When SrCd2Sb2 (P-3m1) (on the lattice of SrZn2Sb2) is calculated with DFT-PBEsol, the average nearest-neighbor distance ⟨d_NN⟩ is 2.856 Å and the mean bond length between the Cd site and its 4 nearest neighbours is 2.807 Å.
We ran DFT-PBEsol on mercury gallium telluride (I-4) (on the lattice of HgIn2Te4) and found that its average nearest-neighbor distance ⟨d_NN⟩ is 2.705 Å and its mean bond length between the Ga site and its 4 nearest neighbours is 2.680 Å.